First-principles data

Calculations on Rb2Au2IBr5 (space group P1) with PBEsol (remark: doubtful) yield an average I nearest-neighbor distance of 2.664 Å and an average Br nearest-neighbor distance of 2.469 Å.